{"formula": "TiAl₃O₆", "sg": "R3, #146", "xc": "BLYP", "remark": "doubtful: it includes the strain energy of another functional's geometry", "heat of formation [eV/atom]": -3.2}
{"formula": "SnGeSi", "sg": "Cm, #8", "xc": "rSCAN", "remark": "doubtful: it includes the strain energy of another functional's geometry", "heat of formation [eV/atom]": 0.1}
{"formula": "WN", "sg": "P63mc", "experimental value": "WN (phase not stated): formation enthalpy = -24 kJ/mol", "xc": "MACE-MPA-0 (machine-learned potential)", "heat of formation [eV/atom]": -0.2}
{"formula": "As₂S₃ (arsenic trisulfide)", "case": "freestanding sheet", "xc": "PBEsol", "remark": "doubtful: it includes the strain energy of another functional's geometry", "heat of formation [eV/atom]": -0.1}
{"formula": "Lu₂Si₄TaNbO₁₆", "sg": "P-4m2, #115", "xc": "MACE-MPA-0 (machine-learned potential)", "heat of formation [eV/atom]": -3.1}
{"formula": "SnGeO4", "sg": "Cmmm", "xc": "PBE", "heat of formation [eV/atom]": -1.6}
{"formula": "spinel zinc indate", "xc": "r2SCAN", "remark": "doubtful: it includes the strain energy of another functional's geometry", "heat of formation [eV/atom]": -1.8}
{"formula": "Ti₂ZrSe₄Te₂", "sg": "C2/m, #12", "xc": "r²SCAN+D3(BJ)", "heat of formation [eV/atom]": -1.2}
{"formula": "Al₂GaP₃O₁₂", "sg": "C2, #5", "xc": "SevenNet-0 (machine-learned potential)", "heat of formation [eV/atom]": -2.5}
{"formula": "HfTi", "sg": "C2/m, #12", "xc": "PBE", "remark": "doubtful: it includes the strain energy of another functional's geometry", "heat of formation [eV/atom]": 0.1}
{"formula": "Zr₂CN", "sg": "R-3m, #166", "xc": "PBEsol", "heat of formation [eV/atom]": -1.5}
{"formula": "Zn₄S₃O", "sg": "P-43m, #215", "xc": "MACE-MPA-0 (machine-learned potential)", "heat of formation [eV/atom]": -0.9}
{"formula": "Mg₂SnS₃", "sg": "P-3m1, #164", "xc": "r2SCAN", "heat of formation [eV/atom]": -1.2}
{"formula": "Ta₅NbC₂N", "sg": "P1, #1", "xc": "PBE", "heat of formation [eV/atom]": -0.7}
{"formula": "Sb₂Te₃ (antimony telluride)", "sg": "R-3m, #166", "case": "freestanding sheet, 1L", "xc": "r²SCAN+D4", "remark": "doubtful: it includes the strain energy of another functional's geometry", "heat of formation [eV/atom]": -0.1}
{"formula": "AuCuSn₂", "sg": "P312, #149", "xc": "r2SCAN", "heat of formation [eV/atom]": -0.1}